First-principles data

Formula & Symmetry & Method & Result \\
\hline
PbTe$_{2}$ & Pnnm & r²SCAN+rVV10 & effective electron mass in the c direction 0.44 mₑ; m$_{e}$* along a 0.57 mₑ; electron mass parallel to the b-axis 0.58 mₑ \\
NbV$_{2}$Al & P4/mmm & r2SCAN meta-GGA & Nb 4d partial density of states at the Fermi level per eV per Nb atom 0.36; V 3d partial density of states at the Fermi level per eV per V atom 0.21; Al 3p partial density of states at the Fermi level per eV per Al atom 0.020 \\